SrYCuS₂Se (No. 63); HSE06; computed smallest direct gap 2.286 eV